Simulation summary

rev-vdW-DF2 run on solid Al(C13H25N2)(Me)2 (C13H25N2 has SMILES CC(=CC(C)=NC(C)(C)C)[N-]C(C)(C)C), molecular crystal, space group Fdd2, 2 formula units per primitive cell finished: average Al–N bond length = 1.955 Å, average Al–C bond length = 2.005 Å, nearest C–H distance between neighboring molecules = 2.76 Å, intermolecular d_min(H···H) = 2.24 Å, intermolecular d_min(C···C) = 3.55 Å